DFT results

Formula & System & Functional & ¹³C isotropic hyperfine parameter a$_{iso}$ [MHz] & Axial component b of the carbon-13 hyperfine tensor (A∥ = a + 2b) [MHz] & Voronoi atomic spin population ρ [electrons] \\
\hline
4H-silicon carbide & Cl–Ti complex (Cl$_\text{C}$–Ti$_\text{Si}$), 4H polytype, charge -1, spin 1, on the quasi-cubic site of C and the quasi-cubic site of Si, about Cs symmetry, nucleus: C with 3 Si at 1.81 to 1.82 Å and 1 Ti at 2.05 Å, 2.05 Å from the atom with the most spin, mean of 3 alike & DD-PBE0 on HSE06 geometries & -5.96 & 1.41 & 0.038 \\